Within r2SCAN, CaCdPb2 in P4/mmm is found to have a formation energy per atom of -0.36 eV per atom.
Within r2SCAN, Ca₅Sb₆P₂ in C2/m, #12 is found to have a formation energy per atom of -0.77 eV per atom.